Calculated properties

We ran DFT (PBEsol) on the monoclinic CuAl3 (010) surface (#12) (9.8 Å thin film) and found that its calculated bandgap is 0.00 eV.
When a neutral Si antisite on the Ge site (SiGe) in wurtzite Si0.5Ge0.5 (36-atom supercell) is calculated with DFT (r2SCAN), the mean outward relaxation of the nearest neighbours around the defect is -0.034 angstrom and the maximum host-atom displacement is 0.035 angstrom.